B20 cobalt monosilicide(001) surface (P2$_{1}$3), 8.9 Å thin film
functional: GGA-PBEsol
vacuum work function: 4.62 eV
experiment: CoSi (P213): work function 4.87 eV (polycrystal)

hexagonal YGa$_{2}$(11$\bar{2}$0) surface (P6/mmm), 10.6 Å thin film
functional: GGA-PBEsol
vacuum work function: 4.35 eV

ordered Sc$_{0.5}$In$_{0.5}$N, thin (010)-oriented layer, ~8 Å thick ({110} of the parent cubic lattice), outermost Sc replaced by Ga
functional: GGA-PBEsol
vacuum work function: 4.89 eV

tetragonal Co$_{2}$HfSi$_{2}$(100) surface (I4/mmm), 5.6 Å thin film
functional: WC
vacuum work function: 4.39 eV

SnReS$_{4}$, free-standing 2D crystal
functional: GGA-PBE
remark: doubtful
vacuum work function: 5.53 eV

iron(II) sulfide, free-standing 2D crystal
functional: LDA
vacuum work function: 4.80 eV

hexagonal AgZn$_{2}$(10$\bar{1}$0) surface (P6$_{3}$/mmc), 13.1 Å thin film
functional: r²SCAN
vacuum work function: 4.32 eV

tetragonal ordered Al$_{0.75}$In$_{0.25}$(100) surface (I4/mmm), 10.5 Å thin film
functional: GGA-PBEsol
vacuum work function: 4.30 eV

trigonal CoNi$_{2}$Al$_{3}$(10$\bar{1}$0) surface (P$\bar{3}$m1), 7.0 Å thin film
functional: GGA-PBE
vacuum work function: 4.24 eV

Nb2MoN3 (Cmcm), (100) surface, 4.4 Å film
functional: LDA
vacuum work function: 4.23 eV

BSb (F-43m), (110) surface, 5.5 Å film
functional: r²SCAN+D3(BJ)
vacuum work function: 5.24 eV

fluorite-type Al$_{2}$Cu(110) surface, 12.2 Å thin film
functional: PBE+D4
vacuum work function: 4.52 eV

SbTaSe$_{4}$, free-standing 2D crystal
functional: GGA-PBEsol
vacuum work function: 5.39 eV

orthorhombic NbW(100) surface (Cmmm), 9.6 Å thin film
functional: GGA-PBEsol
vacuum work function: 3.97 eV

ordered In$_{0.5}$Ga$_{0.5}$Bi, thin (001)-oriented layer, thickness ≈ 15 Å, As substituted for the outermost Bi
functional: GGA-PBEsol
vacuum work function: 5.06 eV

trigonal PbSnSe$_{3}$ (P3m1), free-standing 2D crystal, 3-layer-thick film
functional: r²SCAN+rVV10
remark: doubtful
vacuum work function: 5.98 eV

cubic strontium disilicide(001) surface (P4$_{1}$32), 9.8 Å thin film
functional: revPBE
vacuum work function: 3.44 eV

orthorhombic NbMo(010) surface (Cmmm), 9.2 Å thin film
functional: GGA-PBE
vacuum work function: 4.46 eV

galena (lead sulfide), (110) facet, 6.4 Å thin film
functional: SCAN
vacuum work function: 4.45 eV
experiment: PbS (Fm-3m): work function 4.8 eV

hexagonal ScAgGe(10$\bar{1}$0) surface (P$\bar{6}$2m), 9.8 Å thin film
functional: r²SCAN
vacuum work function: 4.32 eV

FeNi3ZnAl3 (P4mm), (110) surface, 10.3 Å film
functional: GGA-PBE
vacuum work function: 4.72 eV

ScAu$_{2}$, thin (001)-oriented layer, thickness ≈ 13 Å, Li substituted for the outermost Au
functional: GGA-PBE
vacuum work function: 3.05 eV

C54 titanium digermanide(100) surface (Fddd), 3.8 Å thin film
functional: GGA-PBE
vacuum work function: 3.99 eV

Re3Ni (P63/mmc), (0001) surface, 8.7 Å film
functional: GGA-PBE
vacuum work function: 5.32 eV